DFT results

PBEsol gives Nb substituting for Ta in Ti3TaRu2 in P4/mmm (1 in 4) a density of states within about 0.4 eV of the Fermi level of 0.648 states/eV per atom.

r²SCAN predicts that W3Pd13 in Amm2 has a density of states within about 0.4 eV of the Fermi level of 0.723 states/eV per atom.

OFR2 gives V$_{2}$WO$_{5}$N in Cmm2, no. 35 (near configuration) a density of states within about 0.4 eV of the Fermi level of 0.436 states/eV per atom, a spin polarisation near the Fermi level of 94.08 %, a net spin moment of the cell of 6 μB and a largest spin moment on one atom of 1.533 μB.

r²SCAN predicts that Co$_{10}$WMoTa$_{4}$ in Fmmm, no. 69 has a density of states within about 0.4 eV of the Fermi level of 0.917 states/eV per atom and an energy of mixing from Ta2WCo5 and Ta2MoCo5 in the Pmmm structure of -0.248 meV/atom.